Calculated properties

HSEsol run on PbGa4S4 (Pa-3) finished: E_form = -0.63 eV atom⁻¹
DFT (PBEsol) run on Cu3Al(110) surface (I4/mmm) finished: workfunction = 4.65 eV
r2SCAN meta-GGA run on TlBaLaSc2Se2S4 (Cc) finished: G-modulus = 26 GPa, Young's modulus (Y) = 67 GPa
r²SCAN+rVV10 run on MgBr2 (P-3m1), (0001) surface finished: surface formation energy = 0.10 J/m²
r2SCAN meta-GGA run on LiFeSi2(111) surface (Fm-3m), no spin finished: surface formation energy = 0.85 J/m²
r²SCAN+rVV10 run on Cu2ZnSnTe2Se2 (C2) finished: E_form = -0.34 eV atom⁻¹
r2SCAN meta-GGA run on NbN (P-62m) finished: density ρ = 7.75 g cm⁻³, E_compound − E_competing phases = -103 meV/atom, cohesive energy of the solid = 6.95 eV atom⁻¹, DOS at EF = 0.12 per eV per atom [expt.: NbN (NaCl type, Fm-3m): cohesive energy 7.49 eV per atom; NbN (phase not stated): density 8470 kg/m³, or 8.47 g/cm³]
DFT (PBEsol) run on BaIr2Be2 (I4/mmm) finished: atomic volume = 18.5 Å³/atom
r2SCAN meta-GGA run on Na2LiTaNb2O6(10-11) surface (P3m1) (remark: may be polar) finished: surface formation energy = 1.81 J/m²
r2SCAN meta-GGA run on Ta4C3SCl (R3m) finished: E_form = -0.89 eV atom⁻¹
r2SCAN meta-GGA run on ScMgAu2 (P4/mmm) finished: density ρ = 10.40 g cm⁻³, E_compound − E_competing phases = 31 meV/atom, cohesive energy of the solid = 3.88 eV atom⁻¹, DOS at EF = 0.45 per eV per atom
DD-RSH-CAM with spin-orbit coupling run on Al4ZrCN4 (R3m) finished: calculated VBM–CBM gap = 1.90 eV